{"compound": "Mn2O5P", "space_group": "Pnma", "method": "r2SCAN+U", "electric field gradient Vzz at P [×10²¹ V/m²]": -2.51, "electric field gradient asymmetry η at the phosphorus nucleus": 0.79}